When the point defect W(La) in La2WO6 in Pmn2_1 (4b site (0.16, 0.01, 0.51), under growth conditions most favorable to the defect) is calculated with r2SCAN with HSE06 band edges (remark: further charges may be stable), the formation energy with Fermi level in mid gap is -1.34 eV.
When Mn on Li's site in Li2B6O9F2 in Cc (site 4a at 0 0.04 0, in the growth that favours it most) is calculated with r2SCAN with HSE06 band edges, the formation energy with Fermi level in mid gap is 0.39 eV.